Calculated properties

α-cristobalite SiO2 (101) with silanol number α_OH = 4.9 nm⁻² (single silanols), Sb atom (in HIOSb; bonded to O and I, and to O of the surface) of the adsorbed product of the step O-SbI2* + H2O → O-SbI(OH)* + HI (earlier: SbI3 binds at O-H and loses I as HI), at a coverage of 0.61/nm² / PBEsol ΔSCF on r2SCAN+rVV10 geometries (remark: not checked against measurements; the product may have lower forms; less sure, as electrons probably drifted into a level that the hole pulls down) / XPS chemical shift of Sb 3d5/2 vs. Sb bonded to 3 I in SbI3(g) 0.19 eV